DFT results

PET-OMat-S (machine-learned potential) run on Cu2GeSTeSe (space group P1) finished: mixing enthalpy with respect to Imm2 Cu2GeSSe2 and Imm2 Cu2GeSTe2 = 7.857 meV/atom